Calculated properties

Crystal	System	Functional	Remark	Result
W (110), bare	reaction Hf(MeCp)2Me2 → C14H19Hf* + H* (by C-H scission; Hf(MeCp)2Me2 = dimethylbis(methylcyclopentadienyl)hafnium) at a full inhibitor layer of acetic acid (bound by AcOH → C2H3O2* + ½ H2; 7.4 per nm²), 1.48 nm² supercell, gas pressure 10 Pa	transition-state theory on optB88-vdW//r²SCAN+rVV10	not checked against measurements; from a constrained structure, not a true saddle; its electronic state is in doubt; the final products' energy is unknown; the inhibitors move aside, over an unknown barrier; with estimated vibrations	log10 of the site-normalized net reaction rate in s⁻¹ at 150 °C, with competing channels neglected -52.5; log10 of the site-normalized net reaction rate in s⁻¹ at 250 °C, with competing channels neglected -43.1; log10 of the site-normalized net reaction rate in s⁻¹ at 350 °C, with competing channels neglected -36.7
a-HfO2 (6.7 OH/nm²)	reaction Hf(NEtMe)4 → HfC12H32N4(H)* (in which the surface's O-H bond parts, with what it took from the surface in brackets; Hf(NEtMe)4 = tetrakis(ethylmethylamido)hafnium) at a full inhibitor layer of trimethoxy(propyl)silane (bound by Si(nPr)(OMe)3 + H* → SiC5H13O2* + CH4O; 2.5 per nm²), less one molecule per cell,, 1.19 nm² supercell, gas pressure 10 Pa	transition-state theory on r²SCAN+rVV10	not checked against measurements; crowded by its periodic images; one patch of a glass that a learned potential made; with estimated vibrations	activation energy for reaction out of the adsorbed state from the Arrhenius equation at 250 °C 0.28 eV; log₁₀ of the forward reaction rate per surface site (s⁻¹) at 250 °C, back reaction ignored 0.4